Formula & Symmetry & Case & Method & Result & expt. \\
\hline
FeIr$_{8}$ & I4/mmm, #139 & +3% biaxial strain in the (001) plane & HSE06 hybrid DFT & average DOS within approximately ±0.2 eV of the Fermi level 0.704 states/eV per atom; spin polarization near E$_{F}$ 18.25 %; largest atomic spin magnetic moment 3.646 μB & - \\
Pd$_{7}$Sn$_{3}$ & C2/m, #12 & +2% biaxial strain in the (001) plane & HSE03 & average DOS within approximately ±0.2 eV of the Fermi level 0.341 states/eV per atom; E(ε) − E(0) 7.741 meV atom⁻¹; average in-plane stress (σ$_{xx}$ + σ$_{yy}$)/2 (tensile > 0) 3.215 GPa & - \\
alpha-gallium oxide & R$\bar{3}$c, #167 & +2.4% biaxial strain in the (10-10) plane & HSE06 hybrid DFT & c lattice constant 13.78 Å; calculated density 6.251 g/cc; average nearest-neighbour interatomic distance 1.929 Å; minimum distance from O to its nearest neighbors 1.926 Å; first-shell O bond distance (max.) 2.132 Å; lattice strain perpendicular to the (10$\bar{1}$0) planes -1.793 % & unstrained Ga2O3 (α, R-3c): a = 4.98, c = 13.43 Å; unstrained Ga2O3 (α, corundum, R-3c): density = 6.4666 g/cm³ \\
Ba2IrZnSe6 & Fm-3m & - & DFT (PBEsol) & formation energy per atom -0.75 eV atom⁻¹ & - \\